Simulation summary

Within r2SCAN, with independent particles, orthorhombic ZrPdSb (Pnma) (gap: HSE06) is found to have a film thickness required to reach an optical density of 3 at 193 nm of 49 nm, a n (film, λ = 193 nm) of 1.90 and an extinction coefficient κ of the film at a wavelength of 193 nm of 2.14.